Si–Ge bond cleavage in SiH2(GeH3)-GeH3 (a cluster model of SiGe) by F⁻ in aqueous solution, 1 M etchant, 3 more waters treated explicitly, associative channel; ωB97M-V/C-PCM//B3LYP-D4 (remark: this method missed its lab check; the change with temperature is unreliable; ωB97M-V's barriers for Ge and SiGe are far above those from measured etch rates); per-bond log10 TST rate (rate in s⁻¹) for 1 M etchant at T = 80 °C 1.1
TiN (100), bare, reaction MoCl5 → MoCl4* + Cl* at a full inhibitor layer of pivalic acid (bound by tBuCOOH → C5H9O2* + ½ H2; 3.9 per nm²), less one molecule per cell,, supercell area 1.78 nm², p_gas = 10 Pa; transition-state theory on optB88-vdW//r2SCAN+rVV10 (remark: not checked against measurements; each molecule is taken to wait as the bound ion; the adsorbed precursor is ionized, so this holds only at about one per cell; with estimated vibrations); Arrhenius activation energy at 400 °C, relative to the adsorbed state 0.59 eV; log k (base 10, k in s⁻¹) for the surface reaction from the adsorbed state at 400 °C 6.4; log10 of the forward rate per site in s⁻¹ at 400 °C, ignoring the reverse reaction 3.8
hydrogenated amorphous silicon carbide (a-SiC:H, 42 at.% H, Si40C44H60 cell), reaction Si-Si + HCl → Si-Cl + H-Si of one molecule with one Si-Si bond, at one 2.49 Å bond picked for a low product, with the attacked Si bonded to 1 H, 2 C and 1 Si, and the leaving Si to 3 C and 1 Si at angles of 98°, 107° and 135° to the bond; PBE0-D3(BJ) on r2SCAN+rVV10 geometries (remark: the same calculation in r2SCAN+rVV10 missed its lab check on reaction energies; the glass is a bond-switching model); energy of the product minus that of the free molecule plus the empty glass -1.00 eV
β-Ga2O3 (C2/m), Mg on Ga's site, in its lowest form at each charge; DD-r2SCAN (remark: not checked against measurements); charge-state -1 relaxation volume, Fermi level pinned to the valence band edge 3.0 Å3; relaxation volume of the defect with charge -1, electron chemical potential at the CBM -4.1 Å3; biaxial strain coefficient of the formation energy ((001) plane, tensile strain positive) in charge state -1, Fermi energy at the valence-band maximum -63 meV/%; strain sensitivity of the charged-state formation energy at the VBM, q = -1, uniaxial tensile stress along [100], signed per unit tensile strain -15 meV/%